First-principles data

Calculations on Cu2SnTe3 [Imm2] (at p = 3 GPa) with HSE (remark: doubtful) yield a calculated band gap of 0.30 eV.

Calculations on Mg3Y4Al [P4/mmm] with HISS yield a calculated band gap of 0.00 eV.

With HSE06+D3, we obtain for thiophosphoryl fluoride [Pmn2_1] a calculated band gap of 6.04 eV.

With SCAN0, we obtain for InGaAlAs3 [P3m1] (+3% [0001] uniaxial strain, lateral dimensions fixed) a calculated band gap of 1.56 eV.

With HSE, we obtain for YbNi4Au [F-43m] a calculated band gap of 0.00 eV.

Calculations on Sc2HfCu [P4/mmm] (+1% uniaxial strain along [001]) with HSE yield a calculated band gap of 0.00 eV.

Calculations on MgRuO4F [C2/m] with HSE (remark: doubtful) yield a calculated band gap of 1.30 eV.

With r²SCAN, we obtain for ordered Sc0.75Ga0.25N [Cmmm] a calculated band gap of 0.90 eV.